Computed values

compound  system  functional  remark  result
O vacancy near the interface of SiO2 on both polar faces of 4H-SiC  0.9 Å into the amorphous SiO2 from interface 1, the Si face, (0001), of 4H-SiC against SiO2, total charge 0, reaction: Si-Si + H2O → Si-OH + H-Si  r2SCAN+rVV10  one path at one site in one model; the bonds that change differ from those named; an end point may not be fully relaxed; more than one step, with one saddle converged; not checked against measurements  forward barrier height 1.96 eV; activation energy of the reverse reaction 2.16 eV
•Ge≡O3 defect near the GeO2/Ge(001) interface  3.7 Å into the amorphous GeO2 from interface 2, total charge 0, reaction: Ge-H + HF → Ge-F + H2  RPBE  one path at one site in one model; not checked against measurements  forward barrier height 1.77 eV; activation energy of the reverse reaction 1.90 eV; reaction energy, ΔE -0.13 eV
a regular Hf-O bond near the interface of amorphous HfO2 on amorphous InGa3Zn2O8  1.6 Å into the amorphous HfO2 from interface 2, total charge 0, reaction: Hf-O + HF → Hf-F + H-O  DFT-r2SCAN  one path at one site in one model; the start was held apart, and is no minimum; a doubtful saddle; no saddle lies above both ends; more than one step, with one saddle converged; not checked against measurements  forward barrier height 0.00 eV
O vacancy near the interface of monoclinic-phase HfO2(001) on an amorphous SiO2 layer  6.0 Å into the amorphous SiO2 from interface 1, total charge +1, reaction: Si-H-Si → Si-Si + H on a nearby anion  DFT-HSE06  one path at one site in one model; not checked against measurements  forward barrier height 2.00 eV; activation energy of the reverse reaction 1.43 eV; reaction energy, ΔE 0.57 eV